Computed values

## hydroxyl-terminated α-Al₂O₃(0001) (15.3 μ-OH/nm²), band of the Al-O stretch of OH bonded to two Al (mixed with the bend of OH bonded to two Al; one mode per cell) at the reacting site after the step O-H* + SiPh(OMe)3 → O-SiPh(OMe)2* + MeOH, 1.4 nm² cell
rev-vdW-DF2 results
remark: such values missed their lab check in r2SCAN+rVV10; the product may have lower forms; less sure, as it couples to atoms that were held
harmonic wavenumber: 691 cm-1

## diamond-cubic germanium, defect pair of the H interstitial and S on a lattice site, at the measured lattice, charge +1, C3v symmetry, local vibrational mode: the 2nd highest of 3, a bend or wag of H across its bond to Ge, 2-fold degenerate
r2SCAN results
remark: the cell may be too small
harmonic wavenumber: 541 cm-1
harmonic wavenumber (64-site cell, one k-point): 537 cm-1
harmonic wavenumber (D in place of the defect's H): 390 cm-1